rhombohedral CoMnF6 [R-3] / r2SCAN+U fit to orders, mean field / mean-field T_C from exchange constants fitted to the energies of magnetic configurations 31 K
tetragonal LaUIr2Si6 [P4mm] / PBE / calculated density 8.75 g/cm³ / formation energy with respect to competing phases 23 meV atom⁻¹ / cohesive energy 5.95 eV atom⁻¹ / density of states at the Fermi level 0.72 per eV per atom
orthorhombic Rb4PdO3 [Imma] / r2SCAN / volume 22.4 Å^3/atom
rhombohedral La2TeCl2 [R-3m] / r2SCAN+rVV10 / heat of formation -2.19 eV atom⁻¹
monoclinic Ca2Be2AsP3 [Pm] / r2SCAN / volume 17.6 Å^3/atom
Mn2SiN3 [Cc] / r2SCAN / volume 10.7 Å^3/atom
monoclinic NaTlPbO2 [P21/m] / r2SCAN+rVV10 / G-modulus 20 GPa / Young's modulus 50 GPa
hexagonal KLaF4 (potassium lanthanum tetrafluoride) [P-6] / HSE06 / computed energy gap 9.29 eV
monoclinic LiGaGe2N4 [P21] / r2SCAN / heat of formation -0.50 eV atom⁻¹
tetragonal Cs2NbHO3 [I4mm] / HSE06 / computed energy gap 2.55 eV
K2Cu2NiO4 [C2/m] / r2SCAN / calculated density 3.82 g/cm³ / formation energy with respect to competing phases 45 meV atom⁻¹ / cohesive energy 3.93 eV atom⁻¹
monoclinic Nb2Mo2O11 [C2/m] / r2SCAN / volume 13.4 Å^3/atom